First-principles data

r²SCAN predicts that tetragonal TaPd₂Pt (I4/mmm) has a B0 of 248 GPa.

r2SCAN+D4 gives orthorhombic NbMoTe₄ (Pmn2₁) a volume per atom of 26.3 Å³ per atom.

r²SCAN predicts that the (0001) surface plane of trigonal HgSb₂O₆ (P-31m) (remark: may be polar) has a surface energy per unit area of 1.30 J m⁻².

r2SCAN+rVV10 predicts that NaSb2F9 (P3c1) has a theoretical density of 3.89 g/cm^3, a signed distance to the hull of all other phases (positive above) of 39 meV atom⁻¹ and a cohesive energy of the solid of 3.86 eV atom⁻¹.

r²SCAN predicts that cubic MgZr₃CN₃ (Pm-3m) has a formation energy per atom of -1.59 eV atom⁻¹.

r²SCAN gives monoclinic BiRh₂Te₃ (P2₁/m) a calculated bandgap energy of 0.00 eV.

r²SCAN gives trigonal CsScGaThTe₂ (P3m1) (remark: the magnetic order is undecided) a maximum local magnetic moment of 0.19 μ_B, a spontaneous magnetization of 0.00 T, a magnitude of the spin polarization at the Fermi level of 0.00 % and an energy by which FM order is favored over the best competing order of -3.8 meV per magnetic atom.

r²SCAN predicts that an interstitial He atom (Heᵢ) in trigonal HfZr₃N₂ (P-3m1) has a binding energy of a single interstitial He atom of -2.21 eV, a lattice volume expansion due to a single helium interstitial of 4.8 Å^3 and a change in total magnetic moment of the cell on adding one He atom of -4.03 μ_B.

r2SCAN+rVV10 predicts that monoclinic MgZnGa₂Al₂Te₂Se₆ (C2) has a volume per atom of 26.1 Å³ per atom.

r2SCAN+U predicts that the (001) surface plane of orthorhombic BaSr₅Fe₂Ga₂O₁₂ (Amm2) has an ionisation energy of 4.34 eV.

HSE gives tetragonal AgHg₂GaSe₄ (I-4) a calculated bandgap energy of 0.48 eV.

r²SCAN gives orthorhombic Ti₆TaPd₉ (Pmma) (remark: the magnetic order is undecided) a net spin moment of 0.25 μ_B/atom.